MgPdZn (space group Cmcm) was studied in r2SCAN, where its bulk modulus equals 101 GPa.